{"formula": "CHCHCCH(ads) → CHCHCC(ads) + H(ads) on the Ru(10-15) surface", "xc": "r2SCAN+rVV10//rev-vdW-DF2", "remark": "the same calculation in rev-vdW-DF2 missed its lab check", "reaction barrier measured from the adsorbed reactant [eV]": 0.49}